DFT-LDA predicts that Pt5Cu in P4/mmm has an electronic DOS in a window of about ±0.2 eV centered on the Fermi energy of 1.438 states/eV per atom.
DFT-LDA gives Ge5C7 in Cm (-1.2% biaxial strain in the (001) plane) a mean atomic volume of 10.5 A^3/atom.